Computed values

compound	space group	case	theory	result	measured
MnFeF6	P2_1/c	-	r²SCAN+U	ρ 3.67 g/cm3; decomposition energy ΔEd (compound minus competing phases) 3 meV per atom	-
LiMnP	R-3m	-	r²SCAN	volume 16.3 A^3/atom	-
Ti2NiB2	Cmmm	-	r²SCAN	ΔHf -0.81 eV/atom	-
Mg2CdSeS2	Cmc2_1	-	r²SCAN+rVV10	modulus of rigidity (G) 18 GPa; modulus of elasticity in tension 48 GPa	-
LaFe3O6	Iba2	-	r²SCAN	ΔHf -2.12 eV/atom	-
CuAu5Se3	P1	-	r²SCAN+rVV10	ρ 11.44 g/cm3; decomposition energy ΔEd (compound minus competing phases) 24 meV per atom; atomisation energy per atom 3.54 eV/atom; density of states at the Fermi level 0.29 per eV per atom	-
SrFe2S4 (100)	I422	-	r²SCAN	ionization potential 5.86 eV	-
cinnabar-type HgSe	P3221	(10-10) surface	r²SCAN+rVV10	ionization potential 5.68 eV	HgSe (F-43m): ionisation energy 5.8 eV (photoelectric threshold)
MgRu2Se5	C2/m	-	r²SCAN+rVV10	volume 19.3 A^3/atom	-
Ca3CTe	P-1	-	r²SCAN	ρ 2.83 g/cm3; decomposition energy ΔEd (compound minus competing phases) 67 meV per atom; atomisation energy per atom 4.02 eV/atom; density of states at the Fermi level 0.39 per eV per atom	-
Zr4V3CrAs4 (30-1)	P2_1/m	-	r²SCAN	surface energy per unit area 1.87 J/m^2	-
AgNiO3	R-3	(01-12) surface	r²SCAN	surface energy per unit area 0.87 J/m^2	-
TiSi2O5	C2/m	-	r²SCAN+U	net magnetic moment μ 0.00 μB per atom	-
TiV2S7	P2_1/m	-	r²SCAN+rVV10	volume 18.4 A^3/atom	-
Cu2SnTaTe5	P-1	-	r²SCAN+rVV10	volume 28.6 A^3/atom	-
zinc phosphate	P2_1/c	-	r²SCAN	bulk modulus 101 GPa	-